Simulation summary

- Ca₂PdNi₃As₄ [No. 115], neutral palladium antisite on the calcium site (PdCa), 30-atom simulation cell, with respect to the elemental phases: SevenNet-l3i5 (machine-learned potential) formation energy 2.91 eV
- Zr₄NiGe [No. 97], neutral germanium monovacancy (VGe), 24-atom simulation cell, with respect to the elemental phases: PET-OMat-S (machine-learned potential) formation energy 3.08 eV